First-principles data

DD-PBE0 on HSE06 geometries gives the Zn<sub>Al</sub>-Hf<sub>Al</sub> complex in wurtzite aluminum nitride [P6<sub>3</sub>mc] (charge +1, spin 1/2, about Cs symmetry, nucleus: N with 3 Al at 1.90 Å and 1 Zn at 2.19 Å, with the most spin) a ¹⁴N Fermi contact hyperfine constant of 16.1 MHz, a nitrogen-14 anisotropic hyperfine parameter (A∥ − a)/2 of 29.1 MHz, a C<sub>Q</sub>(¹⁴N) of 5.42 MHz and a site spin magnetisation (Voronoi-cell integration) of 0.606 electrons.

PBEsol on HSE06 geometries predicts that In on Ga's site next to Li on Ga's site in wurtzite GaN [P63mc] (charge 0, spin 1, about C1 symmetry, nucleus: N with 3 Ga at 1.94 to 1.95 Å and 1 Li at 2.24 Å, 3.55 Å from the atom with the most spin) has a ¹⁴N Fermi contact hyperfine constant of 7.44 MHz, a nitrogen-14 anisotropic hyperfine parameter (A∥ − a)/2 of 10.6 MHz, a C<sub>Q</sub>(¹⁴N) of 1.47 MHz and a site spin magnetisation (Voronoi-cell integration) of 0.481 electrons.